DFT results

Calculations on electrons in Cu2ZrSe2S in C2/m with r2SCAN + spin-orbit coupling (remark: The undoped crystal's own electrons and holes change the coefficient by 10 μV/K or more up to 10¹⁸ per cm³ at 600 K and up to 10¹⁹ at 900 K, and the second set's often at heavier doping and lower temperature too. Those values hang on the gap, and on giving electrons and holes the same relaxation time. r2SCAN usually makes a gap too narrow. HSE06 gives these bands a gap of 1.15 eV) yield a Seebeck coefficient at 900 K and a carrier concentration of 1e+18 cm⁻³ of -118 μV K⁻¹, a Seebeck coefficient at 900 K and a carrier concentration of 1e+19 cm⁻³ of -350 μV K⁻¹, a Seebeck coefficient at 900 K and a carrier concentration of 1e+20 cm⁻³ of -256 μV K⁻¹ and a Seebeck coefficient at 900 K and a carrier concentration of 1e+21 cm⁻³ of -68 μV K⁻¹.

With r2SCAN+U, we obtain for Co3(BO3)2 in Pnnm (at 600 K) a lattice thermal conductivity along the a axis of 3.7 W/(m·K), a κ$_L$ along b of 3.4 W/(m·K) and a κ$_{lat}$ (c axis) of 3.4 W/(m·K).

With r2SCAN, we obtain for tetragonal SnZn$_2$GeP$_4$ in #82 an ordinary index of refraction n$_o$ (E ⊥ c) of 3.246 and a n (E ∥ c) of 3.266.

With r2SCAN+U, we obtain for tetragonal SnMnZnO$_4$ in #91 (at a temperature of 300 K) a frequency at 50% cumulative lattice thermal conductivity for 100 nm grains of 62 cm-1 and a frequency at 90% cumulative lattice thermal conductivity for 100 nm grains of 154 cm-1.

With r2SCAN+rVV10, we obtain for moncheite (platinum ditelluride) (remark: without LO-TO splitting) a maximum zone-center phonon frequency (no LO-TO splitting) of 170 cm-1.

With r2SCAN, we obtain for the samarium nickel aluminum sulfide Sm3NiAlS7 in P63, no. 173 a volume per atom of 21 Å3/atom.

With r2SCAN+U, we obtain for Ba2Zn2Ga2Cr7Sn2O22 in P-3m1 (at 300 K) a median group velocity of heat-carrying phonons along the direction of lowest thermal conductivity of 2.2 km/s and a κ-weighted median phonon lifetime for transport along the least conductive direction of 26 ps.

With r2SCAN, we obtain for monoclinic CsLi$_2$O$_3$H$_3$ in #11 a position of the strongest infrared absorption band of 423 cm-1, an intensity of the strongest IR band of 632 km/mol, a ΣI_IR of 3061 km/mol and an ω$_{LO}$,max of 3822 cm-1.

With r2SCAN+rVV10, we obtain for trigonal Nb$_3$TeI$_7$ in #156 an E$_f$ of -0.7 eV per atom.

Calculations on orthorhombic MoW in #65 with r2SCAN yield a superconducting Tc (mu* = 0.10) of 0.28 K and a superconducting Tc (mu* = 0.16) of 0.00 K.

With r2SCAN+U, we obtain for ilmenite-type MnNiO$_3$ in #148 an average phonon frequency of the Ni atoms of 229 cm-1, an average phonon frequency of the Mn atoms of 349 cm-1 and an average phonon frequency of the O atoms of 494 cm-1.

Calculations on Ca3Be2(HPO4)2(PO4)2·4H2O in P-1 with r2SCAN yield a position of the strongest infrared absorption band of 3124 cm-1, an intensity of the strongest IR band of 4266 km/mol, a ΣI_IR of 33644 km/mol and an ω$_{LO}$,max of 3514 cm-1.